Calculated properties

B₂CaO₆Sc in R3̄ by DFT (r2SCAN) => elastic stiffness constant C15 -7.4 GPa
GaZr₃ in Pm3̄n by DFT (r2SCAN) => elastic stiffness constant C11 191 GPa, elastic stiffness constant C12 61.6 GPa, elastic stiffness constant C44 48.0 GPa